Computed values

[DFT-LDA] CuAl(11-20) surface [P-6m2, hexagonal], 4.1 Å thick (remark: doubtful: it includes the strain energy of another functional's geometry): surface energy γ = 1.5 J/m2
[DFT-LDA] CdI2-type MgI2 [P-3m1], sheet, 1 layer: ionisation energy = 6.5 eV